PBEsol gives Ir at the Si position in β-N4Si3 (charge +1) (remark: its small supercell probably lowers the symmetry) a distance from Ir to N (the nearest N) of 1.83 Å, a stretching force constant between Ir and N (the nearest N) of 29.7 eV/Å², a distance from Ir to N (the 2nd to 3rd nearest N) of 1.93 Å, a stretching force constant between Ir and N (the 2nd to 3rd nearest N) of 18.8 eV/Å², a distance from Ir to N (the 4th nearest N) of 1.98 Å and a stretching force constant between Ir and N (the 4th nearest N) of 12.7 eV/Å².